Crystal  Case  Functional  Remark  Result
amorphous In-Ga-Zn oxide (In:Ga:Zn = 1:3:6)  Ga atom (bonded to 4 O; 3.28 Å from the defect) at an O vacancy holding one H (charge -1; as H on metal; the missing O was bonded to 1 Ga and 3 Zn; nearest metals Zn at 1.5 Å, Ga at 1.7 Å, Zn at 2.0 Å, Zn at 2.3 Å and Ga at 3.5 Å)  r2SCAN  such values missed their lab check; a learned potential made the glass; metals trap two of the electrons, and in HSE06 such forms are almost never as stable as charge +1  ⁷¹Ga quadrupole coupling C_Q (eQV_zz/h) -12.5 MHz; asymmetry parameter η of the electric field gradient tensor 0.41
amorphous Ga-Zn mixed oxide with a molar Ga-to-Zn ratio of 5:1  Ga atom (bonded to 4 O; 2.37 Å from the defect) at two interstitial H from a split H2 (charge 0; as one H on metal and a hydroxyl; the metals nearest to either H are Ga at 1.6 Å, Ga at 2.4 Å, Ga at 2.5 Å, Zn at 2.8 Å and Ga at 3.0 Å)  LAK on r2SCAN geometries  such values missed their lab check; a learned potential made the glass  ⁷¹Ga quadrupole coupling C_Q (eQV_zz/h) 11.8 MHz
amorphous Ga-Zn mixed oxide with a molar Ga-to-Zn ratio of 2:1  Ga atom (bonded to 4 O; 3.74 Å from the defect) at an O vacancy with one H 2.3 Å away (charge -1; as H on metal; the missing O was bonded to 2 Ga and 1 Zn; the metals nearest to the vacant site are Zn at 1.2 Å, Ga at 1.7 Å, Ga at 2.5 Å, Ga at 3.0 Å and Ga at 3.1 Å)  r2SCAN  such values missed their lab check; a learned potential made the glass; metals trap two of the electrons  ⁷¹Ga quadrupole coupling C_Q (eQV_zz/h) -6.8 MHz; asymmetry parameter η of the electric field gradient tensor 0.59
In-Ga-Zn oxide (amorphous, 1:4:1 metal atomic ratio)  Ga atom (bonded to 4 O; 3.60 Å from the defect) at an O vacancy (charge +2; the missing O was bonded to 3 Ga; nearest metals Ga at 1.7 Å, Ga at 2.3 Å, Ga at 2.3 Å, Ga at 3.4 Å and Ga at 3.6 Å)  HSE06 on r2SCAN geometries  such values missed their lab check; a learned potential made the glass  ⁷¹Ga quadrupole coupling C_Q (eQV_zz/h) 30.2 MHz
amorphous In-Ga mixed oxide with a molar In-to-Ga ratio of 1:2  Ga atom (bonded to 5 O; 2.36 Å from the defect) at an O vacancy holding two H (charge +2; as one H on metal and a hydroxyl; the missing O was bonded to 1 In and 2 Ga; nearest metals Ga at 1.9 Å, In at 2.2 Å, Ga at 2.5 Å, Ga at 2.8 Å and Ga at 3.6 Å)  LAK on r2SCAN geometries  such values missed their lab check; a learned potential made the glass  ⁷¹Ga quadrupole coupling C_Q (eQV_zz/h) 11.4 MHz
Ga₂O₃ in the amorphous state  Ga atom (with a share of the trapped electrons; neighbours O at 1.86, 1.88 and 2.12 Å; nearest metal Ga at 2.37 Å; 1.75 Å from the defect) at an O vacancy with one H 3.0 Å away (charge -1; as H on metal; the missing O was bonded to 3 Ga; the metals nearest to the vacant site are Ga at 1.0 Å, Ga at 1.8 Å, Ga at 2.5 Å, Ga at 3.0 Å and Ga at 3.2 Å)  HSE06 on r2SCAN geometries  such values missed their lab check; a learned potential made the glass; metals trap two of the electrons; includes a lasting rearrangement of the glass  ⁷¹Ga quadrupole coupling C_Q (eQV_zz/h) -35.1 MHz; asymmetry parameter η of the electric field gradient tensor 0.88
amorphous In-Ga mixed oxide with a molar In-to-Ga ratio of 1:1  Ga atom (neighbours O at 1.85, 1.86, 1.94 and 2.05 Å; H at 1.80 Å; nearest metal Ga at 2.91 Å; 1.6 Å from the defect) at an O vacancy holding one H (charge +1; as H on metal; the missing O was bonded to 1 In and 2 Ga; nearest metals Ga at 1.6 Å, In at 2.1 Å, Ga at 2.1 Å, In at 3.5 Å and Ga at 3.7 Å)  LAK on r2SCAN geometries  such values missed their lab check; a learned potential made the glass  ⁷¹Ga quadrupole coupling C_Q (eQV_zz/h) -14.6 MHz; asymmetry parameter η of the electric field gradient tensor 0.71
amorphous In-Ga mixed oxide with a molar In-to-Ga ratio of 1:5  Ga atom (bonded to 5 O; 3.67 Å from the defect) at an O vacancy (charge +2; the missing O was bonded to 1 In and 2 Ga; nearest metals Ga at 2.5 Å, In at 2.7 Å, In at 3.4 Å, Ga at 3.6 Å and Ga at 3.7 Å)  r2SCAN  such values missed their lab check; a learned potential made the glass; includes a lasting rearrangement of the glass  ⁷¹Ga quadrupole coupling C_Q (eQV_zz/h) -16.8 MHz; asymmetry parameter η of the electric field gradient tensor 0.81
amorphous Ga-Zn mixed oxide with a molar Ga-to-Zn ratio of 1:1  Ga atom (bonded to 5 O; 3.89 Å from the defect) at an O vacancy holding two H (charge 0; as two H on metals; the missing O was bonded to 2 Ga and 1 Zn; nearest metals Ga at 1.8 Å, Ga at 1.9 Å, Zn at 2.4 Å, Zn at 2.6 Å and Ga at 3.4 Å)  r2SCAN  such values missed their lab check; a learned potential made the glass; includes a lasting rearrangement of the glass  ⁷¹Ga quadrupole coupling C_Q (eQV_zz/h) -24.9 MHz; asymmetry parameter η of the electric field gradient tensor 0.68
In-Ga-Zn oxide (amorphous, 2:3:1 metal atomic ratio)  Ga atom (bonded to 5 O; to 4 O without the defect; 3.69 Å from the defect) at an O vacancy with one H 2.9 Å away (charge -1; as H on metal; the missing O was bonded to 2 In and 2 Ga; the metals nearest to the vacant site are Zn at 0.9 Å, In at 2.2 Å, In at 2.4 Å, Ga at 2.6 Å and Zn at 3.4 Å)  r2SCAN  such values missed their lab check; a learned potential made the glass; metals trap two of the electrons, and in HSE06 such forms are almost never as stable as charge +1  ⁷¹Ga quadrupole coupling C_Q (eQV_zz/h) -25.1 MHz; asymmetry parameter η of the electric field gradient tensor 0.89
amorphous In-Ga oxide (In:Ga = 2:1)  Ga atom (bonded to 4 O at 1.83 to 1.93 Å), defect-free, quenched sample 4  r2SCAN with semicore states  such values missed their lab check; a learned potential made the glass  ⁷¹Ga quadrupole coupling C_Q (eQV_zz/h) 25.0 MHz